First-principles data

compound  symmetry  system  method  remark  result
MoPd12  #204  -  HSE06 hybrid DFT  doubtful: it includes the strain energy of another functional's geometry  formation energy from the elements -0.04 eV per atom
BaRhPtIn2  #129  neutral Pt vacancy, 30-site supercell, all Δμ = 0 relative to the elemental phases  GGA-PBEsol  -  defect formation enthalpy ΔH_f 1.60 eV